aqueous [Sc(C3H3O4)(H2O)5]²⁺ (pentagonal bipyramidal, singlet, ligand bound by 2 carboxyl O, protonated at carboxyl O; ligand, in any protonation state: malonate) was studied in B3LYP-D4/C-PCM with 12 explicit outer waters, where its mean bond length from Sc to the ligand's carboxyl O equals 2.260 Å, its mean bond length from Sc to water equals 2.163 Å, its number of hydrogen bonds donated to the outer waters equals 10 and its number of hydrogen bonds accepted from the outer waters equals 2.